Calculated properties

## Zn2VO4 [Imma]
a learned potential, quasi-harmonic to first order, on a structure that the potential relaxed and DFT didn't results
mean linear thermal expansion at 300 K by a learned potential: 7.5 10⁻⁶/K
mean linear thermal expansion from 300 to 1000 K by a learned potential: 9.0 10⁻⁶/K
mean Grüneisen parameter at 300 K by a learned potential: 1.32
thermal pressure coefficient at 300 K by a learned potential: 4.01 MPa/K
thermal expansion along a at 300 K by a learned potential: 1.4 10⁻⁶/K
thermal expansion along b at 300 K by a learned potential: 7.9 10⁻⁶/K

## V3Ni7 [C2/m]
a learned potential, quasi-harmonic to first order, on a structure that the potential relaxed and DFT didn't results
mean linear thermal expansion at 300 K by a learned potential: 10.0 10⁻⁶/K
mean linear thermal expansion from 300 to 1000 K by a learned potential: 10.6 10⁻⁶/K
mean Grüneisen parameter at 300 K by a learned potential: 1.81
thermal pressure coefficient at 300 K by a learned potential: 6.10 MPa/K

## Y3HfN4 [C2/m]
a learned potential, quasi-harmonic to first order, on a structure that the potential relaxed and DFT didn't results
mean linear thermal expansion at 300 K by a learned potential: 7.0 10⁻⁶/K
mean linear thermal expansion from 300 to 1000 K by a learned potential: 8.0 10⁻⁶/K
mean Grüneisen parameter at 300 K by a learned potential: 1.67
thermal pressure coefficient at 300 K by a learned potential: 4.09 MPa/K

## Y3AlO6 [Cmc2_1]
a learned potential, quasi-harmonic to first order, on a structure that the potential relaxed and DFT didn't results
mean linear thermal expansion at 300 K by a learned potential: 7.6 10⁻⁶/K
mean linear thermal expansion from 300 to 1000 K by a learned potential: 8.8 10⁻⁶/K
mean Grüneisen parameter at 300 K by a learned potential: 1.42
thermal pressure coefficient at 300 K by a learned potential: 3.43 MPa/K
thermal expansion along a at 300 K by a learned potential: 7.9 10⁻⁶/K
thermal expansion along b at 300 K by a learned potential: 8.7 10⁻⁶/K